DFT results

r2SCAN run on 4H-SiC [P63mc], Mg on Si's site next to Si on C's site, on the quasi-cubic site of C and the quasi-cubic site of Si, net spin 1 μB at charge -1 and 0 μB at charge -2 (remark: the pair isn't bound at some charges) finished: ΔQ (-1/-2) = 0.76 amu^½ Å, maximum atomic displacement between charge states -1 and -2 = 0.06 Å